Computed values

crystal, space group, case, method, remark, "m_loc(Cu), q = -1, PAW-sphere projection [μB]", "m_loc(Cu), q = -2, PAW-sphere projection [μB]"
HfZrO4, Cmmm, Cu on Zr's site, r2SCAN meta-GGA, the spin is unsure, 0.97, 0.71